Calculated properties

* surface reaction *HCl → *Cl + *H on the Rh(111) surface already carrying 7.0 chlorine atoms per nm², cell cross-section 1.01 nm^2: rev-vdW-DF2 chlorine-hydrogen distance in the activated complex (bond being broken) 1.47 Å, ν‡ (magnitude of the imaginary frequency, fixed slab) 225 cm-1, net atomic Bader charges summed over the adsorbate in the transition state -0.06 e, zero-point energy correction to the forward activation energy -0.10 eV